{"compound": "ScGaO3", "space_group": "R3c", "method": "r2SCAN", "energy of mixing from Sc2O3 and Ga2O3 in the R-3c structure [meV/atom]": 29.32}
{"compound": "Al₂RhIrRu₂Ti₂", "space_group": "I4mm", "method": "PET-MAD-S 1.6 (machine-learned potential)", "formation energy [eV per atom]": -1.0}